DFT results

Cr2CCl2 in R-3m | the learned potential PET-OMATPES, at its own relaxed structure and not DFT's | MLIP-relaxed volume 15.74 Å^3/atom | MLIP formation energy (MLIP-relaxed structures) -0.791 eV/atom | machine-learned force field energy above the hull of competing phases at MLFF-optimised geometries 136 meV per atom
Cs2WO4 in Pnma | HSE | formation energy -2.20 eV/atom